DFT results

W in Im-3m, -2.25% uniaxial strain along [111], other dimensions held / DFT-PBEsol / average DOS within approximately ±0.2 eV of the Fermi level: 0.457 states/eV per atom / mean Fermi velocity ⟨v_F⟩: 8.253 10⁵ m/s / longitudinal stress in uniaxial tension (+) or compression (−): -13.38 GPa
Cu4Cl2IBr in #82 / GFN1-xTB (tight binding) / average volume per atom: 23.8 Å^3/atom
Cu6S3Se2Te in R3m / DFT-r2SCAN / average volume per atom: 19.3 Å^3/atom
zirconium(IV) sulfide, 2D form / MS2 / electron affinity (EA): 5.22 eV
hexagonal beryllium nitride, +1.5% biaxial strain in the (0001) plane / PET-OMAD-S (machine-learned potential) / strain energy: 5.363 meV atom⁻¹ / average in-plane stress (tensile positive): 8.228 GPa
Rb2Si2Se5 in #15, -3.6% biaxial strain in the (001) plane, other dimensions held / DFT-PBEsol / theoretical bandgap energy: 2.41 eV
PdFeTa3 in #67 / DFT-PBEsol / net magnetization: 0.32 μB per atom
Ga2Pt2La in #129 / DFT-r2SCAN / average volume per atom: 19.5 Å^3/atom